Calculated properties

With B1WC, we obtain for Na2AgPS4 (I-4) a calculated band gap of 2.8 eV.
With AM05, we obtain for MnFeNi4Ga2 (P4/mmm) (remark: doubtful: the result may owe much to the strain of another method's geometry) an average DOS within approximately ±0.2 eV of the Fermi level of 0.877 states/eV per atom.
With DFT (PBEsol), we obtain for Ta2WAl (P4/mmm) a softest optical mode frequency at q = 0 (negative if unstable) of 119.1 cm⁻¹.
With MACE-MPA-0 (machine-learned potential), we obtain for WRu8 (I4/mmm) an isotropic shear modulus μ (Hill approximation) of 186.2 GPa, a polycrystalline Young's modulus (Hill) of 470.2 GPa, an elastic constant C11 of 603.7 GPa, an elastic constant C12 of 149.5 GPa, an elastic constant C13 of 238.9 GPa and an elastic constant C33 of 506.1 GPa.
Calculations on Au2GeO3 (Cc) with r2SCAN meta-GGA (remark: doubtful) yield a hole conductivity effective mass (directional harmonic mean) of 2.248 m₀.
Calculations on a free-standing 2D crystal of ordered GeSe0.5Te0.5 (uniaxial Δa/a0 = -1.5%, with a the shortest lattice vector) with DFT (PBEsol) yield a calculated band gap of 0.5 eV.
With DFT (PBEsol), we obtain for Nb5Ni2 (I4/mmm) (pressurized to 4 GPa) a mean atomic volume of 15 A^3/atom.
With PET-OMat-S+D3(BJ) (machine-learned potential), we obtain for Ti2Sn3S6Se4 (P3m1) an elastic constant C44 of 10.55 GPa and a Voigt-Reuss-Hill Poisson ratio ν_VRH of 0.265.